Calculated properties

SnFeLa (P4/nmm) was studied in r²SCAN, where its logarithmic volume derivative of the magnetic moment equals 0.40 and its inverse volume compressibility equals 60.9 GPa. ScZr3Fe8 (R3m) was studied in r²SCAN, where its logarithmic volume derivative of the magnetic moment equals 1.08 and its inverse volume compressibility equals 133 GPa. TiFeP (Pnma) was studied in r²SCAN, where its logarithmic volume derivative of the magnetic moment equals 2.42 and its inverse volume compressibility equals 166 GPa. Within r²SCAN, InSc3 (Pmmn) is found to have a logarithmic volume derivative of the magnetic moment of 0.05 and an inverse volume compressibility of 66.5 GPa.